{"formula": "adsorbed SiH₃SiH₂ on Mo(110) with preadsorbed Br at 6.2 atoms/nm²", "case": "supercell area of 1.12 nm²", "xc": "rev-vdW-DF2", "remark": "an adsorbed state may be short-lived", "nearest surface Mo distance from adsorbate Si [Å]": 2.49, "nearest surface Mo distance from adsorbate H [Å]": 1.81, "longest Si–H bond in the adsorbed species [Å]": 1.72, "Si–Si bond length in the adsorbate [Å]": 2.66}